First-principles data

Task: estimate the AM05 result for WMo [P21/m].
Answer: density of electronic states g(E) within roughly 0.2 eV on either side of the Fermi level 0.535 states/eV per atom and Fermi-surface average of v_F 7.139 10⁵ m/s

Task: estimate the PBEsol result for VGe2Sb [R3m].
Answer: a 3.632 angstrom, cell parameter along the c axis 20.10 angstrom, ρ 6.898 g/cm^3, nearest-neighbor distance averaged over all atoms 2.571 angstrom, distance from germanium to the closest atom in its first coordination shell 2.519 angstrom and longest Ge–X distance (X = first-shell neighbor) 3.012 angstrom

Q: What does PBE give for Fe2CoAu intermetallic [P4/mmm, No. 123] ((110) biaxial strain, ε = -4.5%) (remark: doubtful)?
A: The cell parameter along the c axis is 5.366 angstrom.

When MgO (cubic, Fm-3m) is measured, the band gap is 7.5 eV.
Task: estimate the HSE06@PBE result for h-magnesium oxide [P63/mmc, No. 194].
Answer: calculated band gap E_g 4.87 eV

Q: What does PBEsol give for SnHg2SeTe2 [P-3m1, No. 164]?
A: The formation enthalpy is -0.18 eV atom⁻¹.

Task: estimate the rVV10 result for ordered W0.25Mo0.75O3 [Pm, No. 6] (+1.5% equibiaxial strain in (001), other strain components zero).
Answer: directionally averaged hole effective mass (harmonic mean) 1.898 m₀, strain energy per atom 4.812 meV atom⁻¹ and mean in-plane stress σ_∥ (positive = tensile) 3.764 GPa

Task: estimate the revTPSS result for BeBi3PS4 [P-43m, No. 215] (remark: doubtful).
Answer: electron effective mass 0.34 m₀

Task: estimate the MACE-MPA-0 (machine-learned potential) result for lithium tantalum vanadium oxide (Li2TaVO6) [R3, No. 146] (ε_[0001] = +3%, uniaxial).
Answer: strain energy per atom 5.076 meV atom⁻¹ and applied uniaxial stress (σ > 0 for tension) 5.264 GPa

In the lab, Ti (P63/mmc) shows a bulk modulus of 106.4 GPa (300 K).
Task: estimate the PBE result for titanium (Ti) [Fm-3m, No. 225].
Answer: compression modulus 109 GPa

Q: What does r2SCAN give for gallium aluminum antimonide (Ga2AlSb3) [C2/m, No. 12] ((001) biaxial strain, ε = -1%)?
A: The mean atomic volume is 22.9 Å³/atom.

Task: estimate the PBEsol+D3(BJ) result for ordered CdTe0.5Se0.5 [P-4m2, No. 115] (-4.5% equibiaxial strain in (001), other strain components zero).
Answer: calculated band gap E_g 0.77 eV

Task: estimate the PBE+U result for Gd3Co6Al2 intermetallic [Im-3m, No. 229].
Answer: mean atomic volume 16.3 Å³/atom